Task: estimate the WC result for BiInSb<sub>2</sub>Te<sub>6</sub> (#44).
Answer: N(E) within ~0.2 eV of E<sub>F</sub> 0.460 states/eV per atom

Task: estimate the hybrid DFT (HSE06) result for Pt<sub>2</sub>Ge (#194).
Answer: N(E) within ~0.2 eV of E<sub>F</sub> 0.359 states/eV per atom

Task: estimate the OFR2 result for D022 VNi<sub>3</sub> (remark: doubtful: the average over energy may be far from the value at the Fermi level itself, and can even change the other way).
Answer: N(E) within ~0.2 eV of E<sub>F</sub> 0.643 states/eV per atom

Q: What does optB88-vdW give for InGa<sub>4</sub>PBi<sub>4</sub> (#160)?
A: The N(E) within ~0.2 eV of E<sub>F</sub> is 0.147 states/eV per atom.

Q: What does mBEEF give for ZrIrIn<sub>5</sub> (#123)?
A: The N(E) within ~0.2 eV of E<sub>F</sub> is 0.412 states/eV per atom.

Q: What does TM give for LiMgPtBi (#216)?
A: The N(E) within ~0.2 eV of E<sub>F</sub> is 0.212 states/eV per atom and the mean magnitude of the group velocity on the Fermi surface is 6.251 10⁵ m/s.

Q: What does DFT (PBEsol) give for TaGe<sub>2</sub> (tantalum digermanide) (#180) ([0001]–[1-100] shear strain: +1.5%)?
A: The N(E) within ~0.2 eV of E<sub>F</sub> is 0.371 states/eV per atom, the E(ε) − E(0) is 1.190 meV/atom and the shearing stress is 1.606 GPa.

Task: estimate the r²SCAN+SOC result for Ta<sub>3</sub>Nb<sub>3</sub>CN<sub>2</sub> (#156).
Answer: N(E) within ~0.2 eV of E<sub>F</sub> 0.400 states/eV per atom